Crystal  Symmetry  Theory  Bulk modulus [GPa]
Cu2ZnIn2Se3S2  #8  GGA-PBEsol  68
RbCsZnO2  #107  SevenNet-l3i5 (machine-learned potential)  20
Pt2AuIn  #123  r²SCAN  191
HfIr2B2  #139  MACE-MPA-0 (machine-learned potential)  264